Relaxed structures from a DFT study of WSe2 (P63/mmc); 2H polytype, in shear on (0001) along [1-100]

They can include metastable forms, forms that only their symmetry keeps from distorting, and reference structures, such as a clean host or a free molecule. Many lattices were held, and may come from another functional.

The crystal (WSe2), relaxed in r2SCAN+rVV10 with its shear strain held at 1.4% and its other strains free:
{"group": "C2/m", "cell": {"a": 5.718, "b": 3.301, "c": 13.177, "beta": 90.8}, "sites": [["Se", "4i", 0.1631, 0.5, 0.6236], ["Se", "4i", 0.1709, 0.5, 0.8764], ["W", "4i", 0.1663, 0.5, 0.25]]}

The crystal (WSe2), relaxed in r2SCAN+rVV10 with its shear strain held at 3.5% and its other strains free:
{"group": "C2/m", "cell": {"a": 5.717, "b": 3.302, "c": 13.216, "beta": 92.0}, "sites": [["Se", "4i", 0.1603, 0.5, 0.6239], ["Se", "4i", 0.1798, 0.5, 0.8761], ["W", "4i", 0.1633, 0.5, 0.25]]}

The crystal (WSe2), relaxed in r2SCAN+rVV10 with its shear strain held at 7% and its other strains free:
{"group": "C2/m", "cell": {"a": 5.715, "b": 3.303, "c": 13.329, "beta": 93.97}, "sites": [["Se", "4i", 0.1709, 0.5, 0.1229], ["Se", "4i", 0.2105, 0.5, 0.3735], ["W", "4i", 0.1427, 0.5, 0.7518]]}

The crystal (WSe2), relaxed in r2SCAN+rVV10 with its shear strain held at 10.5% and its other strains free:
{"group": "C2/m", "cell": {"a": 5.717, "b": 3.304, "c": 13.381, "beta": 95.93}, "sites": [["Se", "4i", 0.2006, 0.5, 0.6222], ["Se", "4i", 0.2387, 0, 0.1276], ["W", "4i", 0.1025, 0.5, 0.2527]]}

The crystal (WSe2), relaxed in r2SCAN+rVV10 with its shear strain held at 2.45% and its other strains free:
{"group": "C2/m", "cell": {"a": 5.717, "b": 3.302, "c": 13.194, "beta": 91.4}, "sites": [["Se", "4i", 0.1614, 0.5, 0.1237], ["Se", "4i", 0.175, 0.5, 0.3763], ["W", "4i", 0.1652, 0.5, 0.75]]}

The crystal (WSe2), relaxed in r2SCAN+rVV10 with its shear strain held at 2.98% and its other strains free:
{"group": "C2/m", "cell": {"a": 5.717, "b": 3.302, "c": 13.207, "beta": 91.7}, "sites": [["Se", "4i", 0.1609, 0.5, 0.1238], ["Se", "4i", 0.1775, 0.5, 0.3762], ["W", "4i", 0.1641, 0.5, 0.75]]}

The crystal (WSe2), relaxed in r2SCAN+rVV10 with its shear strain held at 4.35% and its other strains free:
{"group": "C2/m", "cell": {"a": 5.717, "b": 3.302, "c": 13.241, "beta": 92.48}, "sites": [["Se", "4i", 0.1606, 0.5, 0.1238], ["Se", "4i", 0.1849, 0.5, 0.3757], ["W", "4i", 0.1606, 0.5, 0.7502]]}

The crystal (WSe2), relaxed in r2SCAN+rVV10 with its shear strain held at 6.1% and its other strains free:
{"group": "C2/m", "cell": {"a": 5.716, "b": 3.302, "c": 13.303, "beta": 93.46}, "sites": [["Se", "4i", 0.1646, 0.5, 0.6234], ["Se", "4i", 0.1989, 0.5, 0.8743], ["W", "4i", 0.1516, 0.5, 0.2511]]}

The crystal (WSe2), relaxed in r2SCAN+rVV10 with its shear strain held at 5.19% and its other strains free:
{"group": "C2/m", "cell": {"a": 5.716, "b": 3.302, "c": 13.269, "beta": 92.95}, "sites": [["Se", "4i", 0.1629, 0.5, 0.6236], ["Se", "4i", 0.1919, 0.5, 0.875], ["W", "4i", 0.156, 0.5, 0.2507]]}

The crystal (WSe2), relaxed in rev-vdW-DF2 with its shear strain held at 1.4% and its other strains free:
{"group": "C2/m", "cell": {"a": 5.722, "b": 3.304, "c": 13.236, "beta": 90.8}, "sites": [["Se", "4i", 0.163, 0.5, 0.6231], ["Se", "4i", 0.1709, 0.5, 0.8769], ["W", "4i", 0.1664, 0.5, 0.25]]}

The crystal (WSe2), relaxed in rev-vdW-DF2 with its shear strain held at 3.5% and its other strains free:
{"group": "C2/m", "cell": {"a": 5.721, "b": 3.304, "c": 13.279, "beta": 92.0}, "sites": [["Se", "4i", 0.1606, 0.5, 0.1234], ["Se", "4i", 0.1803, 0.5, 0.3765], ["W", "4i", 0.163, 0.5, 0.75]]}

The crystal (WSe2), relaxed in rev-vdW-DF2 with its shear strain held at 7% and its other strains free:
{"group": "C2/m", "cell": {"a": 5.72, "b": 3.305, "c": 13.39, "beta": 93.97}, "sites": [["Se", "4i", 0.17, 0.5, 0.6225], ["Se", "4i", 0.21, 0.5, 0.8739], ["W", "4i", 0.1434, 0.5, 0.2518]]}

The crystal (WSe2), relaxed in rev-vdW-DF2 with its shear strain held at 4.37% and its other strains free:
{"group": "C2/m", "cell": {"a": 5.721, "b": 3.304, "c": 13.308, "beta": 92.49}, "sites": [["Se", "4i", 0.1613, 0.5, 0.6233], ["Se", "4i", 0.186, 0.5, 0.8759], ["W", "4i", 0.1597, 0.5, 0.2504]]}

The crystal (WSe2), relaxed in rev-vdW-DF2 with its shear strain held at 6.12% and its other strains free:
{"group": "C2/m", "cell": {"a": 5.721, "b": 3.305, "c": 13.369, "beta": 93.47}, "sites": [["Se", "4i", 0.1654, 0.5, 0.6229], ["Se", "4i", 0.2002, 0.5, 0.8746], ["W", "4i", 0.1506, 0.5, 0.2513]]}

The crystal (WSe2), relaxed in rev-vdW-DF2 with its shear strain held at 5.25% and its other strains free:
{"group": "C2/m", "cell": {"a": 5.72, "b": 3.305, "c": 13.34, "beta": 92.98}, "sites": [["Se", "4i", 0.1628, 0.5, 0.1231], ["Se", "4i", 0.1925, 0.5, 0.3752], ["W", "4i", 0.1558, 0.5, 0.7508]]}
